BiPd2Ca2 (P4/mbm)
functional: DFT (PBEsol)
E_f: -0.68 eV per atom

RhMg2 (Cmcm), (110) slab, film 12.4 angstroms in thickness
functional: WC
WF: 3.15 eV

Au2V4CN (P-3m1)
functional: PET-OMat-S (machine-learned potential)
bulk modulus: 179 GPa

LiK5Sb2 (R-3m), Cd_Li defect, 1 out of 4
functional: r²SCAN+rVV10
remark: doubtful
cell spin magnetic moment: 0.250 μ_B
max. atomic spin moment ms: 0.019 μ_B

Al2ScAg3O6 (C2/m)
functional: DFT-LDA
remark: doubtful
directional harmonic mean hole mass ⟨1/mh*⟩⁻¹: 2.455 m0

In3Sc2YSe6 (C2/m), Zn_In defect (site 1 of 2), 1 out of 9
functional: r²SCAN+rVV10
computed maximum bandgap in the neighbourhood of the Fermi energy: 0.319 eV
computed energy separation between the highest filled and lowest empty states: 0.000 eV

Ag2Au2Sr (I4/mmm), (100) slab, film 6.2 angstroms in thickness
functional: DFT (r2SCAN)
remark: doubtful
density of states N(E) averaged over approximately EF ± 0.2 eV: 0.400 states/eV per atom

WNb3HfC5 (R3m), Zr_Hf defect, 1 out of 4
functional: r²SCAN-L
remark: doubtful: it includes the strain energy of another functional's geometry
substitution energy E_sub: 0.17 eV

AgPd14Rh (Amm2)
functional: DFT (PBEsol)
density of states N(E) averaged over approximately EF ± 0.4 eV: 1.653 states/eV per atom
spin polarization near the Fermi level: -4.12 %
max. atomic spin moment ms: 0.308 μ_B

Ag2Cr2O7 (P-1)
functional: PBEsol+DMFT
largest persistent d-electron local moment in the paramagnet: 0.031 μ_B
largest unscreened (instantaneous) d-shell local moment: 1.706 μ_B

PbCdRb2 (Cmcm), neutral V_Rb defect, pure-element reservoirs, 32-atom supercell
functional: r²SCAN+rVV10
remark: doubtful: it includes the strain energy of another functional's geometry
ΔEf: 1.29 eV

SnAu3Mg2Sr3 (Amm2), (010) slab, film 13.5 angstroms in thickness
functional: r²SCAN+D3(BJ)+SOC
remark: doubtful: it includes the strain energy of another functional's geometry
surface energy per unit area: 1.00 J/m2